First-principles data

Calculations on the (101) surface of Sc3Ru2Al (P4/mmm) (9.2 Å film) with r2SCAN yield a surface energy of 2.1 J/m². With r2SCAN, we obtain for Mg3TiRh4 (R-3m) a density of states within about 0.2 eV of the Fermi level of 0.392 states/eV per atom.